MgS [P63/mmc], (0001) surface; r²SCAN; specific surface energy: 0.3 J/m2
trigonal ZrTa2PbC2 [No. 164]; r²SCAN; magnetic moment per atom: 0.0 Bohr magnetons per atom
rhombohedral V4Mo3Tc [No. 166]; r²SCAN; V/N: 14 Å³ per atom
FeRh3 [Pm-3m]; r²SCAN; elastic shear modulus: 124 GPa; Young's modulus: 318 GPa
La5Th3Ti4N14 [P4mm]; r²SCAN; calculated energy gap: 0.0 eV
triclinic SrBi12Sc10ZrO36 [No. 1]; r²SCAN; magnetic moment per atom: 0.0 Bohr magnetons per atom
Hf4ZnPb2C2 [R3m]; r²SCAN; V/N: 19 Å³ per atom
Y3Pt5Se [I4/mmm]; r²SCAN; formation energy from the elements: -1.4 eV per atom